With r²SCAN, we obtain for a Ga atom (bonded to 4 O; 3.84 Å from the defect) at interstitial H (charge -1; as a hydroxyl; nearest metals Zn at 2.5 Å, In at 2.7 Å, In at 2.7 Å, Zn at 3.1 Å and In at 3.3 Å) in low-density non-crystalline InGaZnO₄ (mass density 5.24 g/cm³) (remark: not checked against measurements; a learned potential made the glass; it may ionize in a larger cell; metals trap two of the electrons, and in HSE06 such forms are almost never as stable as charge +1; includes a lasting rearrangement of the glass; without the cell's charged background, about 0.2 eV higher per unit of positive charge; with the core hole its sign may differ) an initial-state chemical shift of the Ga 1s binding energy from its mean in the defect-free film of -0.21 eV and an initial-state Ga 1s core-level binding energy shift relative to the same atom in the defect-free structure of -0.11 eV.